Computed values

Compound  Case  Theory  Remark  Result
cleavage of the Si–O bond in Si(CH3)(OH)2-OSi(OH)3, a molecular model of low-k organosilicate glass, by aqueous HF + H3O⁺  explicit solvation by 3 extra waters, 1 molar etchant in preassociated form, associative channel  ωB97M-V/SMD//B3LYP-D4  this method missed its lab check  Gibbs free energy of the reactant complex relative to the separated reactants at 25 °C 18.5 kJ/mol; G(TS1) − ΣG(isolated reactants) at 25 °C (Si–F bond formation and 2 H transfers) 53.9 kJ/mol; free energy of intermediate 1 (adduct) at 25 °C with respect to the separated reactants 21.5 kJ/mol; ΔG of TS2 vs. separated reactants (H transfer, 25 °C) 48.5 kJ/mol; free energy of intermediate 2 (an adduct) with respect to the isolated reactants at 25 °C 44.1 kJ/mol; Gibbs free energy change for forming the third intermediate (adduct) from the isolated reactants at 25 °C 37.1 kJ/mol
the aqueous cleavage of the B-O bond of B(OH)2-OSi(OH)3 (a cluster model of borosilicate glass) by F⁻  3 further explicit waters, etchant at 1 mol/L, associative path  PBE0-D3(BJ)/SMD//B3LYP-D4  this method missed its lab check  Gibbs free energy of the reactant complex relative to the separated reactants at 25 °C 1.6 kJ/mol; first transition-state free energy referenced to the reactants at infinite separation (boron–fluorine bond formation, 25 °C) 30.5 kJ/mol; Gibbs energy of the addition intermediate at 25 °C measured from the isolated reactants -0.2 kJ/mol; ΔG of TS2 vs. separated reactants (B–O cleavage, 25 °C) 64.9 kJ/mol; relative free energy of the product complex (PC) at 25 °C, with the sum of the isolated reactants set to zero 6.6 kJ/mol
the aqueous cleavage of the Hf-O bond of Hf(OH)3-OHf(OH)3 (a cluster model of HfO2) by HF2⁻  no further explicit waters, etchant at 1 mol/L, a path on which the metal first binds the new group  PBE0-D3(BJ)/SMD//B3LYP-D4  this method missed its lab check; includes the metal's uptake of water; the metal may hold too few waters; with so few waters the separated reactants lie too high, so the etchant seems too reactive; forms with a further bridge, which can be much lower, were left out  Gibbs free energy of the reactant complex relative to the separated reactants at 25 °C 2.5 kJ/mol; G_rel of the 1st intermediate (intact bond, new metal-bound group other than H2O, T = 25 °C, referenced to separated reactants) -47.9 kJ/mol; Gibbs free energy of TS2 (Hf–F bond formation) relative to the separated reactants at 25 °C -22.0 kJ/mol; Gibbs free energy of the second intermediate (bond intact, new non-water ligand on the metal) relative to the separated reactants at 25 °C -90.2 kJ/mol; ΔG(TS3, H transfer) vs. separated reactants at 25 °C -31.2 kJ/mol; Gibbs free energy of the fourth transition state (Hf-O bond cleavage) relative to the separated reactants at 25 °C -46.8 kJ/mol
the aqueous cleavage of the Si-Ge bond of SiH(SiH3)2-GeH3 (a cluster model of SiGe) by water  3 further explicit waters, in pure water, direct path with no adduct  r2SCAN-D4/SMD//B3LYP-D4  this method missed its lab check  Gibbs free energy of the reactant complex relative to the separated reactants at 25 °C 23.5 kJ/mol; G_rel of the first TS (Si-O forming, Si-Ge breaking) at 25 °C, referenced to the free reactants 128.8 kJ/mol; Gibbs energy of the first intermediate relative to the separated reactants (with the bond broken and a new group on the center, 25 °C) 130.3 kJ/mol; Gibbs free energy of the second intermediate (bond cleaved, new group on the central atom) relative to the separated reactants at 25 °C 104.4 kJ/mol; G(TS3, 2 H transfers) − ΣG(isolated reactants) at 25 °C 94.8 kJ/mol; relative free energy of the product complex (PC) at 25 °C, with the sum of the isolated reactants set to zero -13.4 kJ/mol